First-principles data

(010)-oriented Hg$_3$SSe$_2$ surface [Cc, no. 9], film 19.3 angstroms in thickness
functional: DFT-r2SCAN
ionization potential (IP): 5.5 eV

(10$\bar{1}$0)-oriented Sc$_2$Zn$_2$O$_5$ surface [P$\bar{3}$m1, no. 164], film 8.3 angstroms in thickness
functional: r2SCAN+D3(BJ)-ATM
ionization potential (IP): 6.1 eV

(11$\bar{2}$0)-oriented Hf$_2$ZrSiC$_4$ surface [P3m1, no. 156], film 5.2 angstroms in thickness
functional: DFT-PBEsol
ionization potential (IP): 3.7 eV

IrPS$_3$Se [C2/m, no. 12], two-dimensional structure, 1-layer-thick film
functional: DFT (LDA)
ionization potential (IP): 5.8 eV

(010)-oriented Mg$_2$GeO$_4$ surface [Pbam, no. 55], film 18.0 angstroms in thickness
functional: DFT-HSE06
ionization potential (IP): 7.6 eV

(110)-oriented K$_2$SnBr$_4$ surface [C2/m, no. 12], film 8.1 angstroms in thickness
functional: DFT-r2SCAN
ionization potential (IP): 6.1 eV

(10$\bar{1}$0)-oriented Zn$_3$S$_2$Te surface [P6$_3$mc, no. 186], film 6.8 angstroms in thickness
functional: DFT-r2SCAN
ionization potential (IP): 4.8 eV

CuTeSeCl [P21/c], sheet, 3 layers
functional: DFT (LDA)
ionization potential (IP): 5.5 eV

(10$\bar{1}$0)-oriented CsIBr$_2$ surface [R$\bar{3}$m, no. 166], film 7.4 angstroms in thickness
functional: DFT (LDA)
ionization potential (IP): 6.1 eV

β-PbO2 [P42/mnm], (110) surface, 10.6 Å film
functional: DFT-r2SCAN
ionization potential (IP): 7.5 eV

(100)-oriented Rb$_2$CuAuCl$_6$ surface [I4/mmm, no. 139], film 7.0 angstroms in thickness
functional: DFT (LDA)
ionization potential (IP): 6.4 eV

K2RuCl4Br2 (100) surface [No. 139], 10.4-Å-thick slab
functional: DFT-r2SCAN
ionization potential (IP): 6.1 eV

(010)-oriented sigma-Ni$_2$P$_2$O$_7$ surface, film 4.9 angstroms in thickness
functional: DFT-r2SCAN
remark: not the ground state
ionization potential (IP): 7.1 eV

Ga5P4Sb [Cm], (010) surface, 3.9 Å film
functional: DFT-PBEsol
ionization potential (IP): 5.4 eV

(10$\bar{1}$1)-oriented Li$_2$TeF$_6$ surface [P$\bar{3}$1m, no. 162], film 9.6 angstroms in thickness
functional: DFT-HSE06
ionization potential (IP): 8.0 eV

ScI$_3$ [R$\bar{3}$, no. 148], two-dimensional structure, layer count 3
functional: rVV10
ionization potential (IP): 6.2 eV

(100)-oriented AgIBr$_2$ surface [C2/m, no. 12], film 3.7 angstroms in thickness
functional: DFT-r2SCAN
ionization potential (IP): 5.7 eV

(001)-oriented NaCuZrTe$_3$ surface [Pnma, no. 62], film 5.4 angstroms in thickness
functional: DFT-PBEsol
ionization potential (IP): 4.4 eV

(11$\bar{2}$0)-oriented Mg$_2$Cd$_2$S$_3$Te surface [R3m, no. 160], film 4.2 angstroms in thickness
functional: DFT-PBEsol
ionization potential (IP): 6.0 eV

YHBrI [R3m, no. 160], two-dimensional structure, layer count 3
functional: TASK
remark: doubtful
ionization potential (IP): 6.7 eV

α-Rb2Te [Pnma], (010) surface, 5.5 Å film
functional: DFT-HSE06
ionization potential (IP): 2.9 eV
lab value: Rb2Te (phase not stated): ionisation energy = 3.7 eV (photoemission threshold)

(010)-oriented K$_2$W$_2$O$_7$ surface [P2$_1$/c, no. 14], film 13.7 angstroms in thickness
functional: BEEF-vdW
ionization potential (IP): 5.7 eV

Pb2SeTe [P2/m], (110) surface, 11.5 Å film
functional: DFT-HSE06
ionization potential (IP): 5.0 eV

(100)-oriented Ba$_2$HgSbBi surface [Cmc2$_1$, no. 36], film 7.4 angstroms in thickness
functional: DFT-PBEsol
ionization potential (IP): 3.6 eV

LiBi3O4At2 [Amm2], (110) surface, 4.0 Å film
functional: DFT-PBEsol
ionization potential (IP): 5.1 eV

(11$\bar{2}$0)-oriented SrVZnF$_6$ surface [P312, no. 149], film 5.4 angstroms in thickness
functional: HISS
ionization potential (IP): 5.8 eV

SiBiTe$_3$ [R$\bar{3}$, no. 148], two-dimensional structure, layer count 3
functional: MS1
ionization potential (IP): 5.1 eV

ZrSnSe$_4$ [P2$_1$/m, no. 11], two-dimensional structure, layer count 2
functional: optB86b-vdW
ionization potential (IP): 6.0 eV

RhPCl$_2$, Te substitutional on P in a sheet, substitution level 1/9
functional: HSE03
remark: doubtful
ionization potential (IP): 6.1 eV

(11$\bar{2}$0)-oriented YScAl$_2$N$_4$ surface [R3m, no. 160], film 6.2 angstroms in thickness
functional: HISS
ionization potential (IP): 4.7 eV

(001)-oriented ordered PbS$_{0.5}$Te$_{0.5}$ surface [C2/m, no. 12], film 7.2 angstroms in thickness
functional: r2SCAN+rVV10
ionization potential (IP): 4.1 eV

Ge3SSeTe (010) surface [No. 8], 7.9-Å-thick slab
functional: HSEsol
ionization potential (IP): 5.2 eV